Simulation summary

[PBEsol on rescaled r2SCAN geometries (VASP)] AlP (F-43m), interstitial Cu at the intrinsic stacking fault on (111), charge +1, relative to its lowest site in the bulk on the polar fault's lower-energy side (remark: not checked against measurements; uncertain by about 0.005 eV from the potential step across the fault): defect site energy at a distance of 2.7 Å from the central plane of the fault in the cation-face direction (coordination: 3 P) = 0.254 eV, defect site energy at a distance of 5.2 Å from the central plane of the fault in the cation-face direction (coordination: 4 P) = -0.002 eV
[rev-vdW-DF2] CHNH₂* → NH₂* + CH* on Ir(111) precovered with 9.7 F atoms/nm², supercell area of 1.03 nm² (remark: not checked against measurements): reaction energy with each species adsorbed separately = 0.36 eV
[rev-vdW-DF2] C₂H₆(ads) → C₂H₅(ads) + H(ads) on the Mo(111) surface: d(C–H) at the transition state for the bond being cleaved = 1.49 angstrom, ν_imag of the transition state (magnitude, slab frozen) = 823 1/cm, q_ads(TS), net Bader charge = -0.29 e, ΔE_ZPE‡ for the forward reaction = -0.17 eV
[r2SCAN+rVV10] germanium (100) surface in the 2×1 reconstruction with one hydrogen atom at each end of every dimer, etch step (*Ge)2(*GeH)GeH + H2O(g) → (*Ge)2GeH(OH) + *GeH2 (H2O breaking the Ge-Ge dimer bond), cell area 1.28 nm² (remark: not checked against measurements): reactant adsorption energy (negative if bound) = -0.21 eV, reaction energy ΔEr (product relative to isolated reactants) = 0.05 eV
[HSE06] S vacancy filled by CH₃ in a freestanding 2H-MoS₂ monolayer (remark: the same atoms are lower as another defect; such sites, shapes and spins missed their lab check): total spin moment, charge state +1 = 0.0 μ_B, total spin moment, charge state 0 = 1 μ_B
[LDA] wurtzite GaN doped with 33.3% In on the cation sites, (0001) film, equibiaxial strain +1%, one SQS realization, cell contents Ga₃₂In₁₆N₄₈ (remark: not checked against measurements): electromechanical coupling coefficient k_t² = 3.5 %
[r2SCAN on r2SCAN+rVV10 geometries] amorphous Si₄₀C₄₄H₆₀ (SiC:H, [H] = 42 at.%), reaction Si-Si + NH3 → Si-NH2 + H-Si of one molecule with one Si-Si bond, single representative site, bond length 2.31 Å, nearest neighbors 1 H, 2 C and 1 Si for the attacked Si and 2 C and 2 Si for the leaving Si, whose other bonds lie at 103°, 113° and 114° to the breaking bond (remark: the same calculation in r2SCAN+rVV10 missed its lab check on reaction energies; the glass is a bond-switching model): energy change on reaction, starting from the free gas and the gas-free glass (negative when favoured) = 1.17 eV
[ωB97M-V//ωB97X-D3(BJ)] InH₂F → InHF + H (gas phase) (remark: not checked against measurements): BDE(0 K) = 2.96 eV
[r2SCAN+rVV10] pristine Ru(0001), tricarbonyl(2,3-dimethylbutadiene)ruthenium adsorbed on a full inhibitor layer of butanal (bound by butanal → C4H7O* + ½ H2; 3.8 per nm²), surface cell area 1.57 nm² (remark: not checked against measurements): molecular adsorption energy, E(surface + molecule) − E(surface) − E(molecule) = -0.61 eV
[r2SCAN] a-In–Ga–Zn–O with cation ratio In:Ga:Zn = 2:1:1, Ga atom (bonded to 4 O; 3.34 Å from the defect) at an O vacancy holding one H (charge +1; as H on metal; the missing O was bonded to 1 In, 1 Ga and 1 Zn; nearest metals Ga at 1.8 Å, In at 2.3 Å, Zn at 2.6 Å, Ga at 3.3 Å and Zn at 3.5 Å) (remark: such values missed their lab check; a learned potential made the glass): ⁷¹Ga quadrupole coupling constant (C_Q) = 16.6 MHz, asymmetry parameter of the nuclear quadrupole interaction = 0.42
[r2SCAN] CuAu-I ordered InGaAs₂, interstitial Al atom (Alᵢ), ordered alloy, lowest-energy configuration along the migration path (remark: not checked against measurements): lowest principal value of the defect elastic dipole, q = +3, Fermi energy at the valence-band maximum (expansion positive) = 7.0 eV, intermediate principal component of the defect elastic dipole in charge state +3, Fermi energy at the valence-band maximum, positive for a defect that expands the host = 13.5 eV, maximum eigenvalue of the elastic dipole tensor Pij for q = +3 and EF = E_VBM (positive = expansive) = 13.5 eV
[HSE06] interstitial O in amorphous In-Ga oxide (In:Ga = 1:5), at a site where it rests at charge 0 as a peroxide ion, with O bonded to Ga at 1.97 Å, Ga at 2.01 Å, and O bonded to Ga at 1.95 Å, In at 2.23 Å (remark: a learned potential made the glass; not checked against measurements, and a related check on crystals missed; a single hole may be bound too weakly; one site in one model): (0/1-) thermodynamic transition level below the conduction band edge = 0.53 eV, (1-/2-) thermodynamic transition level below the conduction band edge = 1.61 eV, (0/1-) thermodynamic transition level above the valence band edge = 2.66 eV, (1-/2-) thermodynamic transition level above the valence band edge = 1.59 eV
[r2SCAN+rVV10] trimethylsilylated α-cristobalite SiO₂(101) (2.4 OSiMe3/nm², 2.4 OH/nm²), Si atom (in C3H9Si; bonded to 3 C, and to O of the surface) of the adsorbed product of the step O-H* + SiMe3(NMe2) → O-SiMe3* + HNMe2, adsorption density 0.61 nm⁻² (remark: one of several forms of this termination; the product may have lower forms): d_min(Si–C) = 1.86 angstrom, max. Si-C bond distance = 1.87 angstrom, Si(adsorbate)-O(surface) bond distance = 1.66 angstrom, height z (z = 0 at the top heavy atom of the adsorbate-free surface) = -1.8 angstrom
[r2SCAN] β-Si₃N₄, Ge–vacancy defect pair (Ge_{Si}–V_{N}), 3-fold Si-coordinated N site, mean distance 1.73 Å, total magnetic moment 1 μB for q = 0 and 0 μB for q = -1, metastable configuration for q = -1 (remark: such values missed their lab check): PL FWHM (0 K, electron capture, initial charge 0) = 0.55 eV, emission linewidth at 0 K for hole capture by the -1 charge state = 0.54 eV
[r2SCAN molecular dynamics] Si₀.₅Ge₀.₅(100)-p(2×2) (clean, buckled dimers), recoil ejection of Ge from the surface, kick along the outward normal to the Ge atom, which has 1 Ge-Ge and 2 Ge-Si bonds to the surface and lies 0.01 Å below the highest atom, 1.22 nm² cell at 0 K, one trajectory after a recoil of 7.778 eV: upward displacement of the Ge atom at 130.33 fs = 3.54 angstrom, upward displacement of the Ge atom at 170.08 fs = 4.04 angstrom
[r2SCAN+rVV10] fluorinated rutile TiO2(110), with 5.2 terminal F and 5.2 bridging F per nm², etch step *TiF2 + *O + HF(g) + HF(g) → *TiF2-F + *O-H + HF(g) (HF splitting its H-F bond over TiF2 and O, with a second HF as the proton's relay), at a site where one Ti atom starts bonded to O at 1.86, O at 1.90, O at 1.90, O at 2.02, F at 1.97, F at 1.97 Å, 1.15 nm² cell (remark: sensitive to the slab's thickness; the surface is metastable, as it has a lower form): ZPE(TS) − ZPE(adsorbed state) = -0.08 eV, zero-point contribution to the energy of the transition state above the separated reactants = 0.07 eV, ΔZPE for co-adsorbing both reactant molecules prior to reaction = 0.14 eV, zero-point vibrational energy correction to the overall reaction energy, separated reactants to separated products = 0.14 eV
[r2SCAN+rVV10] initially bare TiN(111), ending in Ti, after replacing 1.1 N per nm² by 3 Cl each, 0.93 nm² supercell (remark: from a provisional projection; its electronic state is in doubt): average ICOHP of the Cl-Ti bonds for added Cl coordinated to 3 Ti = -2.32 eV, ICOBI-derived mean bond order of Cl–Ti bonds formed by added Cl having 3 Ti in the first coordination shell = 0.35
[r2SCAN+rVV10] wurtzite BeO with Zn on 41.7% of the cation sites, stress-free, one quasi-random Be28Zn20O48 cell (remark: not checked against measurements): electromechanical coupling coefficient k_t² = 2.7 %
[ωB97M-V/SMD//B3LYP-D4] initial intermediate in the rupture of the Si-N bond of Si(NH₂)₃-NH₂, a molecular model of silicon nitride, by the HF₂⁻ anion in water, 3 further explicit waters, etchant at 1 mol/L, associative path; at this point: adduct: WBI of the Si–N bond to the leaving group = 0.71, q_IAO(central Si) = 1.77 e, IAO partial charge of the leaving nitrogen atom = -1.01 e, Wiberg bond index of the newly formed Si–F bond = 0.48
[r2SCAN] hexagonal TaN (P6̄m2, #187), interstitial W (Wᵢ) diffusion: net Bader charge of the W atom in the transition state = -0.09 e, μ(W) at the transition state = 0.0 μ_B, V_rel (saddle point) = 29.0 Å3, closest W-N contact in the saddle-point configuration = 1.92 angstrom, closest W-Ta contact in the saddle-point configuration = 2.28 angstrom
[r2SCAN] H interstitial in low-density amorphous InGaZnO₄ (5.24 g/cm³), Zn–H–Zn bridge in charge state -1, bonds of 1.62 and 1.71 Å, min. H···O separation 2.67 Å (remark: a learned potential made the glass; this method's wavenumbers just missed their lab check): maximum harmonic vibrational wavenumber of H = 1543 1/cm, q_Bader(H) = -0.39 e
[r2SCAN] fcc rhodium (111) junction containing 12.4 fluorine atoms per square nanometre at the interface, order bottom → top, close-packed rows parallel, leads in twin relation (remark: an idealized interface): net Bader charge of the F normalized to interface area = -7.7 e/nm²
[r2SCAN+rVV10] free-standing ZrO₂ slab (parent phase: tetragonal P42/nmc, orientation: (100), cation layers: 7), clean slab, indexed to a 3.6 × 3.6 × 5.2 Å bulk cell (remark: not checked against measurements): ⟨d_bond⟩ in cation layer 1 from the surface (both faces averaged) = 2.119 angstrom, ⟨d_bond⟩ in cation layer 2 from the surface (both faces averaged) = 2.157 angstrom, ⟨d_bond⟩ in cation layer 3 from the surface (both faces averaged) = 2.119 angstrom, ⟨d_bond⟩ in cation layer 4 from the surface (both faces averaged) = 2.179 angstrom
[ωB97M-V//r2SCAN+rVV10] Si(111) covered by 1 ML H (one per top Si atom), etch step (*Si)SiH2F → *SiH + SiHF(g) (SiHF leaving), 1.15 nm² supercell (remark: r2SCAN+rVV10 missed its lab check on desorption): energy of reaction with the products at infinite separation = 2.22 eV